Simulation summary

Calculations on Ga2SiTe (space group I-42d) with HSE06 yield a calculated band gap of 1.46 eV.

With SevenNet-l3i5 (machine-learned potential), we obtain for BaPbMgO2Br2 (space group Cm) (remark: without LO-TO splitting) a maximum zone-center phonon frequency (no LO-TO splitting) of 551 cm^-1.

Calculations on K2ZrRuO6 (space group Amm2) with PBEsol yield an average DOS within approximately ±0.2 eV of the Fermi level of 0.292 states/eV per atom, a shear modulus (VRH average) of 34.03 GPa, a Hill Young's modulus EH of 85.71 GPa, a Hill-averaged Poisson ratio of 0.259, a longitudinal wave speed cL in a polycrystal of 5.120 km/s and a transverse sound velocity vt of the polycrystalline aggregate of 2.919 km/s.

Calculations on MgYScIn (space group F-43m) with PET-OMAD-S (machine-learned potential) yield a frequency of the lowest Γ-point optical mode (negative values denote imaginary frequencies) of 139.2 cm^-1.